Calculated properties

Task: estimate the PBEsol ΔSCF on r2SCAN+rVV10 geometries result for a Ti atom (in Cl3Ti; bonded to 3 Cl, and to 3 O of the surface) of the adsorbed product of the step TiCl4 → TiCl3* + Cl* on bare r-TiO2(110) (rutile phase) (surface concentration Γ = 0.87 nm⁻²) (remark: its lab check passed, but had no case like this; the product may have lower forms; less sure for a transition metal in a compound).
Answer: Ti 2p3/2 core-level shift with respect to the substrate line -0.19 eV